Q: What does transition-state theory on r2SCAN+rVV10 give for the reaction [C2H3O2]* + HfCp(NMe2)3 → NMe2* + [C2H3O2]Hf(C5H5)(NMe2)2 (HfCp(NMe2)3 = (cyclopentadienyl)tris(dimethylamido)hafnium) at a full inhibitor layer of acetic acid (bound by AcOH + OH* → C2H3O2* + H2O; 3.4 per nm²), less one molecule per cell, on amorphous SiO₂ with 4.1 OH/nm² (1.45 nm² surface unit cell, gas-phase pressure of 10 Pa) (remark: not checked against measurements; an unconfirmed saddle; one patch of a glass that a learned potential made; the slab has a lower form; with estimated vibrations)?
A: The log10 of the attempt frequency for reaction from the adsorbed state in s⁻¹ at 250 °C is 10.2 and the common logarithm of the forward reaction rate coefficient (per second, from the adsorbed state) at 250 °C is -1.3.

Task: estimate the harmonic transition-state theory on RPBE//rev-vdW-DF2 result for the conversion of adsorbed NH₂ and adsorbed oxygen into adsorbed NH and adsorbed OH on Ru(0001).
Answer: log10 of the site-normalized forward rate constant in s⁻¹ at unit coverages, 200 °C -0.2, log10 of the site-normalized forward rate constant in s⁻¹ at unit coverages, 300 °C 2.2, log10 of the site-normalized forward rate constant in s⁻¹ at unit coverages, 400 °C 3.8 and base-10 logarithm of the per-site reverse rate constant in s⁻¹ at 300 °C and unit coverages 2.6

Task: estimate the RPBE on rescaled rev-vdW-DF2 geometries result for Al/Sc-terminated Al₃Sc(111) with one outermost Al atom replaced by Ag (remark: the same calculation in rev-vdW-DF2 missed its lab check on pure metals).
Answer: reaction energy ΔE for host + Ag(s) → Ag-substituted host + Al(s) 0.36 eV and E_seg (vs. equivalent site 4.9 Å deep, negative when this site is preferred) 0.05 eV

Q: What does r²SCAN give for yttrium-doped wurtzite Al₀.₈₃Sc₀.₁₇N (16.7% of cation sites) (single-domain, fully relaxed Al₃₂Sc₈Y₈N₄₈ supercell, one special quasi-random structure) (remark: not checked against measurements)?
A: The elastic stiffness C11 is 276 GPa, the elastic stiffness C12 is 141 GPa, the elastic stiffness C13 is 123 GPa, the elastic stiffness C33 is 225 GPa and the elastic stiffness C44 is 89 GPa.

Task: estimate the rev-vdW-DF2 result for cleavage of hydrogen from surface-bound SiHCH₃, with SiCH₃ and H both staying adsorbed, on CoSi₂(111) terminated by silicon (remark: the barrier may be too low, as DFT didn't follow the whole path).
Answer: breaking Si-H bond distance at the TS 2.43 Å, ν‡ (magnitude of the imaginary frequency, fixed slab) 91 cm⁻¹, net QTAIM charge on the adsorbate in the transition state -0.22 e and change in forward activation energy on including zero-point energy -0.05 eV

Q: What does r2SCAN with HSE06 band edges give for Ce_La in hexagonal La₂O₃ (remark: not checked against measurements)?
A: The zero-phonon line (ZPL) for hole capture at q = 0 is 3.10 eV, the Franck-Condon shift dFC for capture of a hole by a center of charge 0 is 0.98 eV, the mean phonon energy ħω for hole capture at q = 0 is 55 meV, the S (Huang–Rhys, lower bound) for h⁺ capture at q = 0 is 17.7, the classical nonradiative hole-trapping barrier (defect charge 0 before capture) is 1.15 eV and the emission bandwidth at room temperature for hole capture by a center of charge 0 is 0.62 eV.

Q: What does r2SCAN+rVV10 give for the reaction Ru(C6H6)(chd) → C12H13Ru* + H* (by C-H scission, and then H2O leaves to the gas, taking the surface's OH with it; Ru(C6H6)(chd) = (benzene)(1,3-cyclohexadiene)ruthenium) on Cu₂O(100) with 5.6 bridging OH/nm² (model of native copper oxide) (cell footprint 1.43 nm²)?
A: The dTS(H–O) of the bond formed in the reaction is 1.40 Å, the dTS(C–Cu) of the bond formed in the reaction is 1.97 Å, the C–H separation at the saddle point for the bond that breaks is 1.29 Å, the lower bound on the imaginary frequency along the reaction coordinate at the transition state is 562 cm⁻¹ and the ΔZPE‡ relative to the separated reactants is -0.17 eV.

Task: estimate the r²SCAN result for an O atom (bonded to 3 In and 1 Zn at 2.13 to 2.20 Å) in InGaZnO₄ quenched into the amorphous state at 3 K ps⁻¹ (melt-quench model no. 5, without defects) (remark: such values missed their lab check; a learned potential made the glass).
Answer: oxygen-17 quadrupolar coupling C_Q -2.80 MHz and quadrupolar asymmetry 0.47

Q: What does r²SCAN give for interstitial Mn in zinc-blende GaAs in F-43m?
A: The net atomic charge of Mn from Bader analysis, defect charge state +2 is 0.94 e and the net atomic charge of Mn from Bader analysis, defect charge state +1 is 0.73 e.

Task: estimate the r2SCAN+rVV10 result for an m-HfO₂ (1̄11) slab in vacuum (P21/c, 5 cation layers) (HCl coverage of 3 per 44 Å² on each side) (remark: not checked against measurements).
Answer: surface formation energy (mean of both faces, relative to the crystal and free HCl at 0 K) -0.19 J m⁻², excess energy over the bulk monoclinic (P21/c) polymorph and free HCl molecules at 0 K -50.6 meV per cation and integral adsorption energy per HCl, starting from the uncovered film (negative for exothermic uptake) -1.532 eV

Q: What does r2SCAN+rVV10 give for a shorted parallel-plate capacitor made of (0001)-oriented WZ Ga₀.₆₇Sc₀.₃₃N and (111)-oriented, titanium-terminated TiN electrodes (8 cation planes thick, ordered alloy with zigzag chains of the rarer cation, rock-salt TiN strained to fit the film, single domain, at the interface that the polarization points toward) (remark: not checked against measurements; an interface reacted; the film reconstructed here)?
A: The number of contacts per unit area between film N and electrode Ti atoms is 31.7 per nm², the minimum d(N–Ti) across the interface (film N, electrode Ti) is 1.98 Å, the mean contact distance between the film's nitrogen and the electrode's titanium atoms is 2.03 Å, the number of contacts per unit area between film Ga and electrode Ti atoms is 21.1 per nm², the minimum d(Ga–Ti) across the interface (film Ga, electrode Ti) is 2.72 Å and the mean contact distance between the film's gallium and the electrode's titanium atoms is 3.11 Å.

Q: What does r²SCAN give for 3C-SiC:Te (F-43m, 1.56% of C sites, [Te] = 7.6×10²⁰ cm⁻³) (neutral dopants on a regular lattice, r2SCAN cell of the dopant-free crystal, SOC off) (remark: the same calculation in HSE06 missed its lab check)?
A: The calculated energy gap change of the dopant-free host with an equal number of excess electrons in a homogeneous neutralizing background is -0.013 eV, the optical mass of the pristine host at the same free-electron density with compensating jellium is 0.371 m₀ and the unscreened plasma energy ħω_p of the undoped host at the same electron density in jellium is 2.37 eV.

Q: What does ωB97X-D3(BJ) give for gaseous HOCH2CH2OH (name: ethylene glycol)?
A: The shortest bond distance r(C–O) is 1.415 Å, the longest C–O bond distance is 1.427 Å, the distance between bonded oxygen and hydrogen atoms is 0.964 Å, the shortest bond distance r(C–H) is 1.093 Å, the longest C–H bond distance is 1.099 Å and the C–C distance is 1.514 Å.

Task: estimate the rev-vdW-DF2//r2SCAN+rVV10 result for the reaction Si3H8(g) → Si2H5* + SiH3* (dissociative adsorption) at two bonded surface atoms (bare Ge and bare Ge) on otherwise H-saturated Ge(110) (cell cross-section 1.36 nm² parallel to the surface) (remark: r2SCAN+rVV10 missed its lab check on barriers).
Answer: forward reaction barrier from the adsorbed state 0.93 eV, relative energy of the transition state (zero = separated reactants) 0.45 eV, backward reaction barrier 2.02 eV and max(Ej − Ei) over all states i and later states j of the reaction path 0.93 eV

Task: estimate the r²SCAN result for an O atom (neighbours Ga at 1.86 Å (which has 4 O), Zn at 2.02 Å (4 O), Zn at 2.10 Å (4 O), In at 2.34 Å (5 O); 2.66 Å from the defect) at interstitial H (charge -1; as H on metal; nearest metals Ga at 1.7 Å, In at 1.9 Å, Zn at 2.7 Å, In at 3.1 Å and Zn at 3.2 Å) in In-Ga-Zn oxide (amorphous, 1:1:2 metal atomic ratio) (remark: not checked against measurements; a learned potential made the glass; usually not the lowest form at this charge; without the cell's charged background, about 0.2 eV higher per unit of positive charge; with the core hole its sign may differ).
Answer: O 1s binding energy shift in the initial-state approximation, relative to the O mean in the pristine film 0.61 eV and change in the atom's initial-state O 1s binding energy on introducing the defect 0.53 eV

Q: What does r2SCAN+rVV10 give for a 6-atom Mn cluster on bare AlN(10-10) (unreacted with the surface) (remark: this method missed its lab check; a larger cell may hold a lower, longer shape)?
A: The energy of the heaped or upright form less the flat-lying form is -0.22 eV.